| compound | symmetry | theory | remark | result |
|---|---|---|---|---|
| TlPu3Br8 | R-3m | r²SCAN+U | - | number of electrons in occupied 4p states per Br atom 5.3; bromine 4p band centre (filled states only, Fermi level at zero) -4.62 eV |
| Cs2RbCdF6 | #225 | DFT (r2SCAN) | - | ratio of absorption cross-section to particle volume for a small sphere suspended in water at wavelengths of 400 to 700 nm 9.2 μm²/μm³; ratio of absorption cross-section to particle volume for a small sphere suspended in water at wavelengths of 700 to 1350 nm 4.2 μm²/μm³ |
| Pd3AgAu4 | #139 | DFT (r2SCAN) | metallic, and in good metals electrons carry most of the heat | B/G ratio 4.15; longitudinal elastic wave velocity (v_l) 3.69 km/s; S-wave velocity V_S 1.58 km/s; average sound velocity 1.78 km/s; Debye temperature θ_D 209 K; lower limit of lattice thermal conductivity 0.59 W/m-K |
| V4Mn5Si | #123 | DFT (r2SCAN) | - | DOS(E_F) 0.38 per eV per atom |